DFT results

We ran HISS on S at an O vacancy near the interface of a HfO2/SiO2 stack on Si(001) (0.1 Å into amorphous SiO2 from interface 1, the upper Si(001) face against SiO2) (remark: one site in one model; shallow levels aren't counted; includes a wider rearrangement of the stack) and found that its stable charge across the gap of Si is 0.00 e.